DFT results

| formula | space group | system | theory | remark | migration energy Em along [010] excluding zero-point energy [eV] | diffusion barrier along [010] with r2SCAN zero-point correction [eV] |
|---|---|---|---|---|---|---|
| orthorhombic TiSi | No. 62 | interstitial P diffusion | PBEsol on rescaled r2SCAN geometries | not checked against measurements | 1.54 | 1.54 |